Task: estimate the DD-r2SCAN result for Hg at the Zr position (Hg_{Zr}) in monoclinic ZrO2 [P21/c] (μ_tot(q = -3) = 1 μB, μ_tot(q = -4) = 0 μB) (remark: one charge is never the lowest (negative U); it has rearranged away from the named sites; such values missed their lab check).
Answer: vertical emission energy for radiative electron capture at charge state -3 0.31 eV and vertical excitation energy from the defect level to the CBM, initial charge state -4 3.24 eV

Q: What does r2SCAN give for Mn at an interstitial site (Mn_{i}) in diamond cubic Si (μ_tot(q = +1) = 4 μB, μ_tot(q = 0) = 3 μB) (remark: such energies were too low in their lab check)?
A: The vertical emission energy for radiative electron capture at charge state +1 is 0.23 eV, the vertical excitation energy from the defect level to the CBM, initial charge state 0 is 0.38 eV, the vertical luminescence energy for valence-band hole capture, initial defect charge 0 is 0.39 eV and the Franck-Condon photoionization energy for hole release from charge +1 is 0.54 eV.